Calculations on Ru4LuB4 in I41/acd, #142 with DFT-r2SCAN yield an E_form of -0.52 eV per atom.
Calculations on Zn3TaTi2 in P4/mmm, #123 with DFT-r2SCAN yield an E_form of -0.19 eV per atom.
With DFT-r2SCAN, we obtain for CoY3Sr in Pm-3m, #221 an E_form of 0.05 eV per atom.
Calculations on Ca3CoIn3Sn2 in P-62m with DFT-r2SCAN yield an E_form of -0.43 eV per atom.
With r2SCAN+rVV10, we obtain for BeErRbSe3 in Cmcm, #63 an E_form of -1.64 eV per atom.
With r2SCAN+rVV10, we obtain for CrSCl in R3m an E_form of -1.28 eV per atom.
With DFT-r2SCAN, we obtain for CaAu3Ga2 in C2/m an E_form of -0.53 eV per atom.
With DFT-r2SCAN, we obtain for Cu2BiLiO4 in P4/nmm, #129 an E_form of -1.18 eV per atom.
Calculations on GaRhNiZr in I-4m2, #119 with DFT-r2SCAN yield an E_form of -0.69 eV per atom.
Calculations on Rh4BaSb2O12 in I4/m, #87 with DFT-r2SCAN yield an E_form of -1.47 eV per atom.
With r2SCAN+U, we obtain for CsTiW2O8 in C2/m an E_form of -2.47 eV per atom.
With DFT-r2SCAN, we obtain for Au2CuPt in R3m, #160 an E_form of -0.04 eV per atom.